According to HSE06 ΔSCF on r2SCAN+rVV10 geometries, a surface Hf atom (bonded to 6 O, and to Cl of the adsorbate; 1.6 Å below the adsorbate-free surface's top heavy atom; one of 2 alike) beside intact adsorbed NbCl5 on HfO2(-111) (monoclinic, hydroxylated, 2.3 terminal OH nm⁻² + 2.3 bridging OH nm⁻²) (adsorbed at an areal density of 0.76/nm²) (remark: its lab check passed, but had no case like this; a bond of the surface opens; less sure for a transition metal in a compound) has a Hf 4f7/2 relative binding energy (substrate line set to zero) of 0.22 eV.